First-principles data

Q: What does TASK give for the barium platinum oxide Ba2PtO4 (Cmmm)?
A: The hole mass (harmonic mean over directions) is 1.027 m_e.

Q: What does vdW-DF3-opt1 give for GaIn3Sb3As (Pmm2)?
A: The formation energy is -0.09 eV per atom.